DD-RSH-CAM run on orthorhombic CsCuS4 (#19), Br dopant on a S site (Br(S)), 4a site at (0.18, 0.9, 0.1) finished: (1+/0) defect level above the top of the valence band = 0.99 eV, (1+/0) defect level below the bottom of the conduction band = 2.66 eV, (0/1-) defect level above the top of the valence band = 1.69 eV, (0/1-) defect level below the bottom of the conduction band = 1.97 eV
HSE06 hybrid DFT run on BaAl4O7 (Pmn21), interstitial O finished: (1+/0) defect level above the top of the valence band = 0.80 eV, (1+/0) defect level below the bottom of the conduction band = 5.26 eV, (0/2-) defect level above the top of the valence band = 2.63 eV, (0/2-) defect level below the bottom of the conduction band = 3.43 eV
HSE06 hybrid DFT run on 2H-WS2 (#194), S vacancy (V(S)) finished: (0/1-) defect level above the top of the valence band = 1.09 eV, (0/1-) defect level below the bottom of the conduction band = 0.42 eV
r²SCAN with HSE06 band edges run on rhombohedral Y2(CN2)3 (#167), La dopant on an Y site (La(Y)) finished: (0/2-) defect level above the top of the valence band = 4.63 eV, (0/2-) defect level below the bottom of the conduction band = 0.60 eV